crystal	system	method	remark	isotropic ¹¹⁵In hyperfine coupling [MHz]	principal ¹¹⁵In hyperfine value (smallest in size) [MHz]	principal ¹¹⁵In hyperfine value (middle in size) [MHz]	principal ¹¹⁵In hyperfine value (largest in size) [MHz]
am-InGaZnO₄	In atom (neighbours O at 2.10, 2.17, 2.19, 2.21, 2.25 and 2.34 Å; nearest metal Ga at 2.97 Å; 4.35 Å from the defect) at an O vacancy (charge +1; the missing O was bonded to 1 Ga and 2 Zn; nearest metals Ga at 1.7 Å, Zn at 2.1 Å, Zn at 2.4 Å, Ga at 3.2 Å and Ga at 3.4 Å)	HSE06 on r2SCAN geometries	not checked against measurements; a learned potential made the glass; it may ionize in a larger cell; this method's Ga and In couplings were 30 to 70% too small in two measured radicals; the isotropic part lacks core polarization; this form is never the stable one in HSE06	55.9	55.2	55.4	57.0